At the GGA-PBEsol level, Rh2Pd3 (R-3m) (P = 2 GPa) shows an electronic DOS in a window of about ±0.2 eV centered on the Fermi energy of 1.698 states/eV per atom.